compound & space group & system & functional & result \\
\hline
Co4Cu3PtNi6 & P1, No. 1 & - & DFT-HSE06 & density of states within about 0.4 eV of the Fermi level 0.292 states/eV per atom; spin polarisation near the Fermi level -31.01 %; largest spin moment on one atom 2.211 μB \\
Ba3ZrRu2O9 & P6_3/mmc, No. 194 & neutral barium vacancy (site 2 of 2), 30-atom cell & DFT-PBEsol & density of states within about 0.4 eV of the Fermi level 0.504 states/eV per atom \\
La3P2 & R-3m, No. 166 & (11-20) surface, 8.3 Å film & DFT-r2SCAN & density of states within about 0.2 eV of the Fermi level 0.825 states/eV per atom \\
Cu3Ag4AuAl & Cm, No. 8 & - & PET-OMat-S (machine-learned potential) & volume 15.5 Å³ per atom \\
Ru2Cl5I & Amm2 & - & rVV10 & density of states within about 0.4 eV of the Fermi level 0.737 states/eV per atom \\
Ba2BiAs5 & Cm, No. 8 & - & DFT-HSE06 & density of states within about 0.4 eV of the Fermi level 0.056 states/eV per atom \\
Mg4Co3RhSi2 & Amm2, No. 38 & - & DFT-PBEsol & density of states within about 0.4 eV of the Fermi level 0.552 states/eV per atom; energy of mixing from Mg2Co2Si and Mg2Rh2Si in the P4/mbm structure 7.031 meV/atom \\
CsSrBi & P4/nmm & (101) surface, 9.6 Å film & DFT-PBEsol & calculated smallest direct gap 0.775 eV \\
Cd2SnGeP3As & P1 & - & r²SCAN+rVV10 & electron effective mass 0.06 electron masses \\
Ba4Bi2S & C2/m, No. 12 & (100) surface, 12.3 Å film & HISS+SOC & ionization energy 2.25 eV \\
Zr5C4N & Immm, No. 71 & - & PET-OMat-S (machine-learned potential) & shear modulus (Hill average) 159.2 GPa; Young's modulus (Hill average) 384.0 GPa; highest zone-centre vibration of the computed cell 596.0 cm⁻¹; Poisson's ratio (Hill average) 0.206; longitudinal speed of sound in a polycrystal 8.023 km/s; transverse speed of sound in a polycrystal 4.884 km/s \\
ordered Ba0.5Sr0.5Se0.75Te0.25 & Pmmm, No. 47 & - & DD-r²SCANH & calculated band gap 3.16 eV \\